TiFeF7 (Imma, #74) / r2SCAN+U / V/N 14.5 Å^3/atom
ZrNiS2 (P3m1, #156) / r2SCAN meta-GGA / V/N 17.0 Å^3/atom
Li2TiN2 (P-3m1) / HSE06 hybrid DFT / V/N 8.6 Å^3/atom
CoAsTe (P213, #198) / r2SCAN+rVV10 / V/N 17.7 Å^3/atom
MnP-type vanadium monoarsenide, NSP calculation / r2SCAN meta-GGA / V/N 15.2 Å^3/atom
Ca5CdSn3 (Cmcm) / r2SCAN meta-GGA / V/N 29.9 Å^3/atom
Co8Fe4Zr (I4/mmm, #139) / r2SCAN meta-GGA / V/N 12.1 Å^3/atom
Ag6Ti2Li7 (I4/mmm, #139) / r2SCAN meta-GGA / V/N 16.5 Å^3/atom
Ag2SiP2 (I-42d, #122) / r2SCAN meta-GGA / V/N 18.4 Å^3/atom
Zr2PdAu3Zn2 (P4/nmm) / DFT (PBE) / V/N 17.8 Å^3/atom
Mn4Sb3Te (P-6m2, #187) / r2SCAN meta-GGA / V/N 22.6 Å^3/atom
Sr3OsO6 (P21/c) / r2SCAN meta-GGA / V/N 14.7 Å^3/atom